First-principles data

At the r²SCAN on r²SCAN+rVV10 geometries level, a surface Al atom (bonded to 9 Al, and to W of the adsorbate; 0.1 Å below the adsorbate-free surface's top heavy atom) beside the adsorbed product of the step WF5* → WF4* + F* (earlier: WF6 dissociates at its bond to F) on clean Al(111) surface (adsorbate coverage of 0.91 per nm²) (remark: not fully relaxed in its magnetic state; may be in another magnetic state; the product may have lower forms) shows an atoms-in-molecules (AIM) charge on Al in the ground state of 0.83 e and an atoms-in-molecules (AIM) charge on Al with the core vacancy present and its charge counted of -1.02 e.
At the r²SCAN level, the recoil ejection of O from the surface of bare bixbyite Y2O3(111) (kick 25° from the outward normal at a random open azimuth to the outermost O, which has 3 O-Y bonds to the surface, 1.94 nm² cell at 0 K) shows a mean oxygen-yttrium bond length to the surface before the kick of 2.20 Å, a net atomic charge from Bader analysis of the O atom about to be kicked of -1.43 e and a mean Bader charge on the bonded Y neighbors before the kick of 2.18 e.
According to rev-vdW-DF2, the reaction Ir(MeCp)(chd)* → Ir(cyclo[C(CH2)CHCHCHCH])(chd)* + H* on Ir(211) precovered with 5.5 H per nm² (1.82 nm² cell, chd: 1,3-cyclohexadiene) (remark: this method missed its lab check on clean surfaces' barriers) has a TS energy vs. gas-phase reactant of -2.98 eV.
At the DD-r²SCAN + one-dimensional multiphonon theory with HSE06 coupling level, a pair made of C on a lattice site and Sb on a lattice site in diamond cubic Si (net spin moment: 1 μB for charge 0, 0 μB for charge -1) (remark: such values missed their lab check badly, and real capture can be far faster) shows a σn(T = 300 K) for direct multiphonon capture of an electron at a defect of charge 0 of 1.1e-14 cm².
At the r²SCAN+rVV10 level, the reaction Al(CH3)2* → AlCH3* + CH3* (decomposition of an adsorbed fragment; the group's CH3 moves to a surface In atom that is bonded to its site, and its Al atom bonds to a surface As atom that is two bonds from its site) at two bonded surface atoms (In-CH3 and As-Al(CH3)2) on InAs (110) surface, otherwise clean (1.57 nm² supercell) (remark: not checked against measurements; the surface rearranged as it relaxed) shows a ΔE_rxn of 0.49 eV and a reaction energy to the product at the most stable site found of 0.14 eV.
At the r²SCAN level, Be/Si co-doped zinc-blende GaN (16.7% Be and 16.7% Si, as fractions of cation sites) (zero external stress, random alloy modelled by one Ga32Be8Si8N48 SQS) (remark: the same calculation in HSE06 missed its lab check) shows a calculated band gap (counting any defect levels) of 2.95 eV.
According to G0W0@ωB97X-D3(BJ)//ωB97X-D3(BJ), gaseous W(C2Me2)(CO)4 (name: (2-butyne)tetracarbonyltungsten) (remark: not checked against measurements) has an ionization energy of occupied level 1, counted from the highest, degenerate levels grouped of 7.4 eV, an ionization energy of occupied level 2, counted from the highest, degenerate levels grouped of 8.0 eV, an ionization energy of occupied level 3, counted from the highest, degenerate levels grouped of 9.3 eV, an ionization energy of occupied level 4, counted from the highest, degenerate levels grouped of 10.4 eV, an ionization energy of occupied level 5, counted from the highest, degenerate levels grouped of 10.4 eV and an ionization energy of occupied level 6, counted from the highest, degenerate levels grouped of 14.1 eV.
At the HSE06-D3(BJ)//r²SCAN+rVV10 level, the reaction O-SiH3* + HCOOH → O-SiH2(O2CH)* + H2 (co-reactant's ligand exchange; following O-H* + SiH3(NiPr2) → O-SiH3* + HNiPr2; the grafted Si is bonded to one O of the surface) on α-cristobalite SiO2(101) at a hydroxyl coverage of 4.9 nm⁻² (one OH per silanol Si) (cell area 1.63 nm²) shows a position of the reacted slab's lowest empty electronic state relative to E_vac after release of any product gas of -1.28 eV.
At the GGA-PBEsol level, PtSi [Pnma] (MnP-type structure, axes b < a < c, in shear on (010) along [100], other stresses relaxed) (remark: in r2SCAN the structure is unstable, or nearly so, even before it's strained) shows a shear stress based on instantaneous area at a shear strain γ of 1.4% of 0.83 GPa, a shear stress based on instantaneous area at a shear strain γ of 3.5% of 2.00 GPa, a shear stress based on instantaneous area at a shear strain γ of 7% of 3.62 GPa, a shear stress based on instantaneous area at a shear strain γ of 10.5% of 4.70 GPa, a shear stress based on instantaneous area at a shear strain γ of 14% of 5.42 GPa and a shear stress based on instantaneous area at a shear strain γ of 17.5% of 5.96 GPa.
At the rev-vdW-DF2 level, F on Te's site in free-standing monolayer GaTe (remark: such values missed their lab check) shows a (0/+) defect level above the top of the valence band of 0.70 eV, a (0/+) defect level below the bottom of the conduction band of 0.75 eV and a (+1/0) charge transition level relative to the vacuum level of -4.80 eV.
At the rev-vdW-DF2 level, the transition state for diffusion of F into the Si-terminated C49-TiSi2(021) surface (axes a < c < b, the most weakly bound atom of an adsorbed layer of 9.8 F atoms/nm² (8 per cell), with the others left on the surface, between its most stable site up to 2.37 Å deep and that 2.37 to 4.73 Å deep) (remark: the real surface would probably be partly covered by its own adatoms; rough, as the saddle is mainly a motion of other atoms; the saddle leads to a state with a displaced host atom) shows a smaller of the two fluorine normal-mode frequencies transverse to the reaction path with the host immobilized of 233 1/cm and a F local vibrational mode (LVM) frequency, higher of two normal to the migration path, host frozen of 266 1/cm.
According to HSE, Pt on Al's site in alpha-Al2O3 [R-3c] (charge 0, spin 1/2, about C1 symmetry, nucleus: O with 4 Al at 1.82 to 2.01 Å, 4.26 Å from the atom with the most spin) has an a_iso(¹⁷O) of -5.56 MHz, an anisotropic ¹⁷O hyperfine coupling constant b (A∥ = a + 2b) of -1.16 MHz, an integrated spin magnetization in the atom's Voronoi volume of 0.006 electrons, a spin-up minus spin-down s occupation in the atom's PAW sphere of 0.001 electrons and a p-orbital spin population in the atom's PAW sphere of 0.005 electrons.